DFT results

Within LAK with a full core hole on r²SCAN geometries, an O atom (neighbours Ga at 1.84 Å (which has 4 O), Ga at 1.96 Å (5 O), Ga at 2.04 Å (4 O); 2.48 Å from the defect) at an O vacancy (charge 0; the missing O was bonded to 3 Ga; nearest metals Ga at 1.4 Å, Ga at 1.6 Å, Ga at 2.1 Å, Ga at 3.0 Å and Ga at 3.4 Å) in amorphous Ga2O3 (1 eV broadening, energy scale calibrated to ZnO's measured peak) (remark: not checked against measurements; a learned potential made the glass) is found to have an O K-edge XAS peak cross-section (1st of 3 peaks) of 1.18 Mb, an O K-edge absorption cross section at the 2nd of 3 peaks of 0.85 Mb and an O K-edge XANES peak cross-section (peak 3 of 3) of 0.46 Mb.

Within LAK with a full core hole on r²SCAN geometries, the mean spectrum of 64 random O atoms in InGaZnO4 with an amorphous structure (defect-free, 1 eV broadening, energy scale calibrated to ZnO's measured peak) (remark: not checked against measurements; a learned potential made the glass) is found to have an O K-edge peak absorption cross section (single peak) of 0.90 Mb.

An O atom (neighbours Ga at 1.95 Å (which has 5 O), In at 2.08 Å (5 O), In at 2.27 Å (6 O), In at 2.39 Å (6 O)) in a-InGaO (In:Ga = 1:1) (defect-free, quenched sample 2, 1 eV broadening, energy scale calibrated to ZnO's measured peak) was studied in r²SCAN with a full core hole (remark: not checked against measurements; a learned potential made the glass), where its O K-edge XAS peak cross-section (1st of 3 peaks) equals 1.05 Mb, its O K-edge absorption cross section at the 2nd of 3 peaks equals 0.82 Mb and its O K-edge XANES peak cross-section (peak 3 of 3) equals 0.62 Mb.

An O atom (neighbours Zn at 1.90 Å (which has 4 O), Zn at 1.91 Å (4 O), Zn at 1.98 Å (4 O)) in amorphous In-Ga-Zn oxide (In:Ga:Zn = 5:1:6) (defect-free, quenched sample 3, 1 eV broadening, energy scale calibrated to ZnO's measured peak) was studied in LAK with a full core hole on r²SCAN geometries (remark: not checked against measurements; a learned potential made the glass), where its O K-edge XAS peak cross-section (1st of 2 peaks) equals 1.00 Mb and its O K-edge absorption cross section at the 2nd of 2 peaks equals 0.49 Mb.

An O atom (neighbours Ga at 1.85 Å (which has 4 O), In at 2.15 Å (6 O), In at 2.20 Å (5 O), In at 2.54 Å (6 O)) in amorphous oxide with a metal composition of In:Ga:Zn = 4:1:1 (defect-free, quenched sample 1, 1 eV broadening, energy scale calibrated to ZnO's measured peak) was studied in r²SCAN with a full core hole (remark: not checked against measurements; a learned potential made the glass), where its O K-edge XAS peak cross-section (1st of 2 peaks) equals 0.88 Mb and its O K-edge absorption cross section at the 2nd of 2 peaks equals 1.00 Mb.

Within r²SCAN with a full core hole, an O atom (neighbours Zn at 1.95 Å (which has 4 O), In at 2.03 Å (5 O), In at 2.09 Å (5 O)) in amorphous oxide with a metal composition of In:Ga:Zn = 3:1:2 (defect-free, quenched sample 4, rearranged to a lower form, 1 eV broadening, energy scale calibrated to ZnO's measured peak) (remark: not checked against measurements; a learned potential made the glass) is found to have an O K-edge XAS peak cross-section (1st of 3 peaks) of 0.89 Mb, an O K-edge absorption cross section at the 2nd of 3 peaks of 0.93 Mb and an O K-edge XANES peak cross-section (peak 3 of 3) of 0.48 Mb.

The mean spectrum of 8 random O atoms in amorphous oxide with a metal composition of In:Ga:Zn = 2:1:1 (defect-free, quenched sample 2, 1 eV broadening, energy scale calibrated to ZnO's measured peak) was studied in LAK with a full core hole on r²SCAN geometries (remark: not checked against measurements; a learned potential made the glass), where its O K-edge XAS peak cross-section (1st of 2 peaks) equals 0.86 Mb and its O K-edge absorption cross section at the 2nd of 2 peaks equals 0.73 Mb.

An O atom (neighbours Zn at 1.96 Å (which has 4 O), In at 2.04 Å (5 O), In at 2.15 Å (5 O), In at 2.41 Å (6 O)) in amorphous oxide with a metal composition of In:Ga:Zn = 5:1:3 (defect-free, quenched sample 4, 1 eV broadening, energy scale calibrated to ZnO's measured peak) was studied in r²SCAN with a full core hole (remark: not checked against measurements; a learned potential made the glass), where its O K-edge XAS peak cross-section (1st of 2 peaks) equals 0.88 Mb and its O K-edge absorption cross section at the 2nd of 2 peaks equals 0.82 Mb.

An O atom (neighbours Ga at 1.88 Å (which has 4 O), In at 2.17 Å (6 O), In at 2.24 Å (6 O), In at 2.38 Å (5 O)) in amorphous oxide with a metal composition of In:Ga:Zn = 3:1:1 (defect-free, quenched sample 1, 1 eV broadening, energy scale calibrated to ZnO's measured peak) was studied in r²SCAN with a full core hole (remark: not checked against measurements; a learned potential made the glass), where its O K-edge XAS peak cross-section (1st of 3 peaks) equals 1.50 Mb, its O K-edge absorption cross section at the 2nd of 3 peaks equals 0.68 Mb and its O K-edge XANES peak cross-section (peak 3 of 3) equals 0.62 Mb.

An O atom (neighbours Ga at 1.81 Å (which has 4 O), Ga at 1.82 Å (4 O), Zn at 1.98 Å (4 O)) in amorphous In-Ga-Zn oxide (In:Ga:Zn = 1:2:1) (defect-free, quenched sample 4, 1 eV broadening, energy scale calibrated to ZnO's measured peak) was studied in LAK with a full core hole on r²SCAN geometries (remark: not checked against measurements; a learned potential made the glass), where its O K-edge peak absorption cross section (single peak) equals 1.24 Mb.

Within r²SCAN with a full core hole, an O atom (neighbours In at 2.03 Å (which has 5 O), In at 2.19 Å (6 O), In at 2.21 Å (6 O), In at 2.22 Å (5 O); 2.58 Å from the defect) at an O vacancy (charge +2; the missing O was bonded to 4 In; nearest metals In at 1.9 Å, In at 2.3 Å, In at 2.6 Å, In at 2.8 Å and In at 3.0 Å) in amorphous In2O3 (1 eV broadening, energy scale calibrated to ZnO's measured peak) (remark: not checked against measurements; a learned potential made the glass) is found to have an O K-edge XAS peak cross-section (1st of 2 peaks) of 1.12 Mb and an O K-edge absorption cross section at the 2nd of 2 peaks of 0.99 Mb.

Within LAK with a full core hole on r²SCAN geometries, an O atom (neighbours Zn at 1.97 Å (which has 4 O), Zn at 2.01 Å (3 O), Zn at 2.03 Å (4 O), In at 2.17 Å (6 O); 3.1 Å from the defect) at an O vacancy (charge 0; the missing O was bonded to 1 Ga and 2 Zn; nearest metals Ga at 1.5 Å, Zn at 1.6 Å, Zn at 2.0 Å, Zn at 3.5 Å and Zn at 3.6 Å) in amorphous oxide with a metal composition of In:Ga:Zn = 1:1:2 (1 eV broadening, energy scale calibrated to ZnO's measured peak) (remark: not checked against measurements; a learned potential made the glass) is found to have an O K-edge XAS peak cross-section (1st of 3 peaks) of 1.05 Mb, an O K-edge absorption cross section at the 2nd of 3 peaks of 0.69 Mb and an O K-edge XANES peak cross-section (peak 3 of 3) of 0.54 Mb.

Within r²SCAN with a full core hole, an O atom (neighbours Ga at 1.84 Å (which has 4 O), In at 2.17 Å (6 O), In at 2.22 Å (6 O)) in amorphous oxide with a metal composition of In:Ga:Zn = 2:2:1 (defect-free, quenched sample 3, 1 eV broadening, energy scale calibrated to ZnO's measured peak) (remark: not checked against measurements; a learned potential made the glass) is found to have an O K-edge XAS peak cross-section (1st of 2 peaks) of 1.16 Mb and an O K-edge absorption cross section at the 2nd of 2 peaks of 0.85 Mb.

An O atom (neighbours Zn at 1.91 Å (which has 3 O), Zn at 2.00 Å (4 O), Zn at 2.01 Å (4 O), In at 2.14 Å (5 O); 3.08 Å from the defect) at an O vacancy (charge +2; the missing O was bonded to 2 In and 2 Zn; nearest metals In at 2.2 Å, Zn at 2.5 Å, Zn at 2.5 Å, In at 2.7 Å and In at 3.2 Å) in amorphous In-Zn oxide (In:Zn = 1:3) (1 eV broadening, energy scale calibrated to ZnO's measured peak) was studied in LAK with a full core hole on r²SCAN geometries (remark: not checked against measurements; a learned potential made the glass), where its O K-edge XAS peak cross-section (1st of 2 peaks) equals 1.07 Mb and its O K-edge absorption cross section at the 2nd of 2 peaks equals 0.60 Mb.

Within r²SCAN with a full core hole, the mean spectrum of 32 random O atoms in amorphous oxide with a metal composition of In:Ga:Zn = 1:1:4 (defect-free, 1 eV broadening, energy scale calibrated to ZnO's measured peak) (remark: not checked against measurements; a learned potential made the glass) is found to have an O K-edge peak absorption cross section (single peak) of 0.95 Mb.

An O atom (neighbours Ga at 1.88 Å (which has 4 O), Zn at 1.98 Å (4 O), Zn at 2.10 Å (4 O), In at 2.25 Å (5 O)) in amorphous In-Ga-Zn oxide (In:Ga:Zn = 1:3:6) (defect-free, quenched sample 2, 1 eV broadening, energy scale calibrated to ZnO's measured peak) was studied in r²SCAN with a full core hole (remark: not checked against measurements; a learned potential made the glass), where its O K-edge XAS peak cross-section (1st of 3 peaks) equals 1.15 Mb, its O K-edge absorption cross section at the 2nd of 3 peaks equals 1.18 Mb and its O K-edge XANES peak cross-section (peak 3 of 3) equals 0.46 Mb.